Simulation summary

Crystal, Case, Method, Remark, Result
α-cristobalite SiO2(101) slab with single (Q3) silanols at a coverage of 4.9 nm⁻², "Cl atom (bonded to Mo; accepting an H bond from O; one of 4 alike) of intact adsorbed MoCl5, coverage 0.61 × 10¹⁴ cm⁻²", HSE06 ΔSCF on r²SCAN+rVV10 geometries, not checked against measurements, "EB(Cl 2p3/2) − EB(Cl 2p3/2, Cl bonded to H in HCl gas) -2.84 eV"
bare Cu(111), "Cl atom (in Cl3Mo; bonded to Mo, and to Cu of the surface; one of 2 alike) of the adsorbed product of the step MoCl4* → MoCl3* + Cl* (earlier: MoCl5 dissociates at its bond to Cl), coverage 1.14 per nm²", r²SCAN ΔSCF on r²SCAN+rVV10 geometries, not checked against measurements; the product may have lower forms, "Cl 2p3/2 BE shift (after adding the work function of the surface without adsorbates, reference: Cl attached to H in HCl vapor) -4.10 eV; Cl 2p3/2 BE shift, initial-state part (adsorbate-free surface WF added, reference: Cl bonded to H in gas-phase HCl) 0.13 eV; Cl 2p3/2 BE shift due to final-state effects, referenced to Cl bound to H in HCl vapor (WF of the adsorbate-free surface added to the BE) -4.23 eV"
clean (-111)-oriented monoclinic HfO2 surface, "Cl atom (in C2H6ClSi; bonded to Si, and to Hf of the surface) of reacted SiMe2Cl2 (split into C2H6ClSi (on Hf and O) and Cl (on Hf)), coverage 0.76 × 10¹⁴ cm⁻²", r²SCAN ΔSCF on r²SCAN+rVV10 geometries, not checked against measurements; other products may be lower, core-level Cl 2p3/2 binding-energy shift (relative to Cl bonded to Si in gaseous SiMe2Cl2) -0.56 eV; initial-state part of the Cl 2p3/2 shift (relative to Cl bonded to Si in gaseous SiMe2Cl2) 0.73 eV; final-state (screening) part of the Cl 2p3/2 shift (relative to Cl bonded to Si in gaseous SiMe2Cl2) -1.29 eV
wurtzite ZnO(10-10) face after fluorination to 11.9 F atoms per nm², "Cl atom (bonded to 3 Zn of the surface) of reacted TiCl4 (split into Cl3Ti (on F, O and Zn) and Cl (on Zn)), coverage 0.75 × 10¹⁴ cm⁻²", PBEsol ΔSCF on r²SCAN+rVV10 geometries, "not checked against measurements; the surface is metastable, as it has a lower form; other products may be lower", "EB(Cl 2p3/2) − EB(Cl 2p3/2, Cl bonded to Ti in TiCl4 gas) -0.16 eV"
bare Mo(110) slab, "Cl atom (bonded to 3 Mo of the surface; one of 2 alike) of reacted TaCl5 (split into Cl3Ta (on Mo) and 2 × Cl (on Mo)), coverage 0.89 × 10¹⁴ cm⁻²", PBEsol ΔSCF on r²SCAN+rVV10 geometries, not checked against measurements; other products may be lower, "ΔEB(Cl 2p3/2) + Φ(adsorbate-free surface), relative to the average over 5 Cl bonded to Ta in gaseous TaCl5 -1.72 eV"
"Si(100)-(2×1), with one H on each dimer atom", "Cl atom (in Cl2OV; bonded to V; one of 2 alike) of the adsorbed product of the step Si-H* + VOCl3 → Si-VOCl2* + HCl, coverage 0.85 per nm²", r²SCAN ΔSCF on r²SCAN+rVV10 geometries, "not checked against measurements; the product may have lower forms; less sure, as electrons probably drifted into a level that the hole pulls down", "EB(Cl 2p3/2) − EB(Cl 2p3/2, Cl bonded to V in VOCl3 gas) -2.57 eV; electronic relaxation part of the chlorine 2p3/2 XPS shift, referenced to Cl attached to V in VOCl3 vapour -1.93 eV"
bare monoclinic ZrO2(-111), "Cl atom (in Cl3Ti; bonded to Ti) of the adsorbed product of the step TiCl3* → TiCl2* + Cl* (earlier: TiCl4 dissociates at its bond to Cl), coverage 0.75 per nm²", PBEsol ΔSCF on r²SCAN+rVV10 geometries, not checked against measurements; the product may have lower forms, "EB(Cl 2p3/2) − EB(Cl 2p3/2, Cl bonded to Ti in TiCl4 gas) -2.24 eV"
clean (110) surface of InAs, "Cl atom (in Cl3Hf; bonded to Hf; Cl-Hf 2.29 Å) of the adsorbed product of the step HfCl4 → HfCl3* + Cl*, coverage 0.64 × 10¹⁴ cm⁻²", r²SCAN ΔSCF on r²SCAN+rVV10 geometries, not checked against measurements; the product may have lower forms, "EB(Cl 2p3/2) − EB(Cl 2p3/2, Cl bonded to Hf in HfCl4 gas) -1.59 eV; Cl 2p3/2 BE shift, initial-state part (reference: Cl bonded to Hf in gas-phase HfCl4) 0.03 eV; electronic relaxation part of the chlorine 2p3/2 XPS shift, referenced to Cl attached to Hf in HfCl4 vapour -1.62 eV"
adsorbate-free (111) surface of CoSi2 with Si/Co/Si as its top three atomic layers, "Cl atom (bonded to Si and Co of the surface) of reacted TaCl5 (split into Cl3Ta (on Co and Si), Cl (on Si) and Cl (on Co and Si)), coverage 0.91 × 10¹⁴ cm⁻²", PBEsol ΔSCF on r²SCAN+rVV10 geometries, not checked against measurements; other products may be lower, "ΔEB(Cl 2p3/2) + Φ(adsorbate-free surface), relative to the average over 5 Cl bonded to Ta in gaseous TaCl5 -1.96 eV"
buckled-dimer Si0.5Ge0.5(100)p(2×2) surface without adsorbates, "Cl atom (bonded to Ta, and to Si of the surface) of intact adsorbed TaCl5, coverage 0.82 × 10¹⁴ cm⁻²", PBEsol ΔSCF on r²SCAN+rVV10 geometries, "not checked against measurements; one random arrangement of the alloy; partly dissociated, with a bond stretched by over 18%", "Cl 2p3/2 chemical shift referenced to gas-phase TaCl5, mean of 5 Cl bonded to Ta -1.79 eV"
bare Rh(111) slab, "Cl atom (in Cl4Ta; bonded to Ta, and to Rh of the surface; one of 3 alike) of the adsorbed product of the step TaCl5 → TaCl4* + Cl*, coverage 1.01 × 10¹⁴ cm⁻²", PBEsol ΔSCF on r²SCAN+rVV10 geometries, not checked against measurements; the product may have lower forms, "ΔEB(Cl 2p3/2) + Φ(adsorbate-free surface), relative to the average over 5 Cl bonded to Ta in gaseous TaCl5 -2.05 eV"
bare Ir(111) slab, "Cl atom (bonded to W; Cl-W 2.35 Å) of intact adsorbed WCl6, coverage 0.98 × 10¹⁴ cm⁻²", PBEsol ΔSCF on r²SCAN+rVV10 geometries, "not checked against measurements; at best metastable, as a reacted form is lower; a charge-transfer final state, so the main line may lie higher", "Cl 2p3/2 BE shift (after adding the work function of the surface without adsorbates, reference: Cl attached to W in WCl6 vapor) -2.52 eV"
bare Pd(111) slab, "Cl atom (in Cl3Si; bonded to Si; one of 2 alike) of reacted SiCl4 (split into Cl3Si (on Pd) and Cl (on Pd)), coverage 0.95 × 10¹⁴ cm⁻²", r²SCAN ΔSCF on r²SCAN+rVV10 geometries, not checked against measurements; other products may be lower, "Cl 2p3/2 BE shift (after adding the work function of the surface without adsorbates, reference: Cl attached to Si in SiCl4 vapor) -3.15 eV; Cl 2p3/2 BE shift, initial-state part (adsorbate-free surface WF added, reference: Cl bonded to Si in gas-phase SiCl4) -0.45 eV; Cl 2p3/2 BE shift due to final-state effects, referenced to Cl bound to Si in SiCl4 vapor (WF of the adsorbate-free surface added to the BE) -2.70 eV"
bare GaN(10-10), "Cl atom (bonded to Al) of intact adsorbed AlCl3, coverage 1.01 per nm²", PBEsol ΔSCF on r²SCAN+rVV10 geometries, "not checked against measurements; at best metastable, as a reacted form is lower", "EB(Cl 2p3/2) − EB(Cl 2p3/2, Cl bonded to Al in AlCl3 gas) -2.35 eV"
clean (100) surface of MgO, "Cl atom (bonded to Mg of the surface) of the adsorbed product of the step TiCl4 → TiCl3* + Cl*, coverage 0.71 × 10¹⁴ cm⁻²", PBEsol ΔSCF on r²SCAN+rVV10 geometries, not checked against measurements; the product may have lower forms, "EB(Cl 2p3/2) − EB(Cl 2p3/2, Cl bonded to Ti in TiCl4 gas) -5.04 eV"
C-type (bixbyite) In2O3(111) without adsorbates, "Cl atom (in Cl3Zr; bonded to Zr) of reacted ZrCl4 (split into Cl3Zr (on In and O) and Cl (on In)), coverage 0.56 × 10¹⁴ cm⁻²", HSE06 ΔSCF on r²SCAN+rVV10 geometries, not checked against measurements; other products may be lower, "EB(Cl 2p3/2) − EB(Cl 2p3/2, Cl bonded to Zr in ZrCl4 gas) -2.40 eV"
bare Ta(110), "Cl atom (in Cl3Ta; bonded to Ta, and to 3 Ta of the surface; one of 2 alike) of reacted TaCl5 (split into Cl3Ta (on Ta) and 2 × Cl (on Ta)), coverage 0.81 per nm²", RPBE ΔSCF on r²SCAN+rVV10 geometries, not checked against measurements; other products may be lower, "ΔEB(Cl 2p3/2) + Φ(adsorbate-free surface), relative to the average over 5 Cl bonded to Ta in gaseous TaCl5 -0.98 eV"
bare Ru(0001), "Cl atom (bonded to Hf, and to Ru of the surface; one of 2 alike) of intact adsorbed HfCp2Cl2, coverage 0.99 per nm²", PBEsol ΔSCF on r²SCAN+rVV10 geometries, "not checked against measurements; partly dissociated, with a bond stretched by over 18%", "core-level Cl 2p3/2 binding-energy shift (relative to Cl bonded to Hf in gaseous HfCp2Cl2, after adding the adsorbate-free surface's work function) -0.27 eV"
"bare NiSi(010), in the setting Pnma, whose b is the shortest axis", "Cl atom (bonded to Si, and to Ni of the surface) of intact adsorbed SiCl2, coverage 0.89 per nm²", PBEsol ΔSCF on r²SCAN+rVV10 geometries, "not checked against measurements; the thin slab distorts; the surface is metastable, as it has a lower form; at best metastable, as a reacted form is lower", "Cl 2p3/2 BE shift (after adding the work function of the surface without adsorbates, reference: Cl attached to Si in SiCl2 vapor) -2.18 eV"
amorphous Al2O3 with 7.2 F per nm², "Cl atom (bonded to Al of the surface) of reacted SiHCl3 (split into Cl2HSi (on O) and Cl (on Al)), coverage 0.90 per nm²", HSE06 ΔSCF on r²SCAN+rVV10 geometries, "not checked against measurements; one small patch, and a learned potential made the glass; the surface is metastable, as it has a lower form; other products may be lower", "EB(Cl 2p3/2) − EB(Cl 2p3/2, Cl bonded to Si in SiHCl3 gas) -1.87 eV"
bare Co(0001), "Cl atom (bonded to 3 Co of the surface; one of 2 alike) of reacted WCl6 (split into Cl4W (on Co) and 2 × Cl (on Co)), coverage 1.19 per nm²", RPBE ΔSCF on r²SCAN+rVV10 geometries, not checked against measurements; other products may be lower, "Cl 2p3/2 BE shift (after adding the work function of the surface without adsorbates, reference: Cl attached to W in WCl6 vapor) -2.18 eV"
bare TiN(100), "Cl atom (bonded to W, and to Ti of the surface; Cl-W 2.41 Å, Cl-surface Ti 2.43 Å; one of 2 alike) of intact adsorbed WOCl4, coverage 0.86 per nm²", RPBE ΔSCF on r²SCAN+rVV10 geometries, not checked against measurements, "Cl 2p3/2 BE shift (after adding the work function of the surface without adsorbates, reference: Cl attached to W in WOCl4 vapor) -3.95 eV"
bare C54-TiSi2(001), "Cl atom (bonded to Ti of the surface; Cl-surface Ti 2.26 Å; one of 2 alike) of reacted GeCl4 (split into Ge (on Si) and 4 × Cl (on Ti)), coverage 0.64 per nm²", RPBE ΔSCF on r²SCAN+rVV10 geometries, "not checked against measurements; the thin slab distorts; the surface is metastable, as it has a lower form; other products may be lower", "Cl 2p3/2 BE shift (after adding the work function of the surface without adsorbates, reference: Cl attached to Ge in GeCl4 vapor) -4.79 eV"
amorphous InGaZnO4 with 6.9 OH per nm², "Cl atom (bonded to Ta; Cl-Ta 2.29 Å; one of 2 alike) of intact adsorbed TaCl5, coverage 0.86 per nm²", PBEsol ΔSCF on r²SCAN+rVV10 geometries, "not checked against measurements; one small patch, and a learned potential made the glass; the surface is metastable, as it has a lower form; at best metastable, as a reacted form is lower; a bond of the surface opens", "Cl 2p3/2 chemical shift referenced to gas-phase TaCl5, mean of 5 Cl bonded to Ta -2.03 eV"